Calculated properties

Within r2SCAN ΔSCF, a La-on-Hf substitution in monoclinic hafnium(IV) oxide in No. 14 (charge -1, atom: Hf with 7 O at 2.04 to 2.26 Å, 3.4 Å from the defect) (remark: such values missed their lab check, which had only other elements; the frozen core may make Hf's shifts 10 to 20% too large) is found to have a binding-energy shift of the Hf 4f photoemission peak from its position in the defect-free material of -0.35 eV, an initial-state component of the hafnium 4f XPS chemical shift, referenced to the defect-free host of -0.32 eV and a core-hole screening component of the hafnium 4f XPS chemical shift vs. the defect-free crystal of -0.03 eV.